We ran PET-MAD-S 1.6 (machine-learned potential) on Cu2 Si1 Te4 Zn1 (Aem2, #39) and found that its relative energy E_rel (reference: I4̄2m ordering) is 5.801 meV/atom. We ran r²SCAN on Ni₃AgCu₄In₄ intermetallic (P3m1, #156) (remark: doubtful: it includes the strain energy of another functional's geometry) and found that its E_f is 0.04 eV/atom. We ran MACE-MPA-0 (machine-learned potential) on V₅WRu₄ intermetallic (P4/mmm, #123) and found that its bulk modulus B0 is 239 GPa. We ran r²SCAN on Hf₂CrPt intermetallic (P4/mmm, #123) and found that its atomic volume is 17.3 Å³ per atom.